DFT results

* Ag4CuNiSn2 (Pm), +1% uniaxial strain along [100], other dimensions held: r²SCAN density of states within about 0.2 eV of the Fermi level 0.338 states/eV per atom
* HgSnGePAs (Pm): r²SCAN density of states within about 0.2 eV of the Fermi level 0.035 states/eV per atom, shear modulus (Hill average) 23.19 GPa, Young's modulus (Hill average) 59.05 GPa, Poisson's ratio (Hill average) 0.273, longitudinal speed of sound in a polycrystal 3.365 km/s, transverse speed of sound in a polycrystal 1.880 km/s